DFT results

| Compound | Space group | System | Theory | Result |
|---|---|---|---|---|
| Mg3Te2Se | Cmc21 | (100) surface | r²SCAN+rVV10 | specific surface energy 0.5 J m⁻² |
| K2Zn6O7 | P42/mnm | (101) surface | r2SCAN meta-GGA | specific surface energy 0.9 J m⁻² |
| Ag2CdSiTe4 | I-42m, tetragonal | - | r²SCAN with independent particles and HSE06's gap, at long wavelengths | Δn(ω→0) in the IPA 0.064; long-wavelength refractive index (IPA) 2.93 |
| TiNbB2 | Amm2, orthorhombic | - | r2SCAN meta-GGA | bulk modulus B 244 GPa |